r2SCAN+rVV10 run on rhombohedral GdPuSe₂ (gadolinium plutonium selenide) (R3̄m, rhombohedral) finished: calculated E_gap with SO coupling = 0.00 eV
r2SCAN run on orthorhombic Ba-Pd-Cu-Sn compound Ba₂PdCuSn₄ (Amm2, orthorhombic) finished: volume per atom = 27.7 Å³/atom
r2SCAN run on LiAm3TaO6 (R-3c) finished: electron effective mass = 1.40 m0
r2SCAN run on orthorhombic CaCuPuS₃ (calcium copper plutonium sulfide) (Cmcm, orthorhombic) finished: electron effective mass = 5.60 m0
r2SCAN run on orthorhombic Ba-Ga-Al compound BaGa₂Al₄ (Cmmm, orthorhombic) finished: DOS at E_F = 0.30 per eV per atom
HSE06 run on monoclinic RbCdVCl₆ (rubidium cadmium vanadium chloride) (C2, monoclinic) finished: calculated band gap = 3.06 eV
r2SCAN run on tetragonal La-Pt-Ga compound LaPt₂Ga₂ (I4/mmm, tetragonal) finished: Ga quadrupolar coupling magnitude = 5.49 MHz, highest NQR transition frequency for Ga = 2.75 MHz
r2SCAN+U run on monoclinic Li₄MnCr₃(PO₄)₄ (Pm, monoclinic) finished: electron effective mass = 2.80 m0
r2SCAN run on Ba2Au3In5 (Ibam) finished: number of 5p electrons per barium atom in filled states = 6.0, occupied Ba 5p band center relative to the Fermi level = -13.75 eV, number of 5d electrons per gold atom in filled states = 9.7, occupied Au 5d band center relative to the Fermi level = -4.63 eV, number of 5s electrons per indium atom in filled states = 1.3, occupied In 5s band center relative to the Fermi level = -5.39 eV
r2SCAN run on monoclinic K₃Yb(PO₄)₂ (C2/m, monoclinic) finished: average QTAIM charge of K = 0.87 e, average QTAIM charge of Yb = 2.25 e, average QTAIM charge of P = 3.86 e, average QTAIM charge of O = -1.57 e
HSE06 run on hexagonal Ca₁₀V₃O₁₂(PO₄)₃F₂ (P6̄, hexagonal) finished: calculated band gap = 5.53 eV
r2SCAN run on orthorhombic Mg-Pt-Zn compound MgPt₆Zn₅ (Immm, orthorhombic) (remark: metallic, and in good metals electrons carry most of the heat) finished: ratio of bulk modulus to shear modulus = 2.62, P-wave velocity V_P = 4.37 km s⁻¹, shear-wave speed c_s = 2.20 km s⁻¹, average sound speed v_avg = 2.47 km s⁻¹, Debye temperature = 302 K, minimum lattice thermal conductivity = 0.83 W m⁻¹ K⁻¹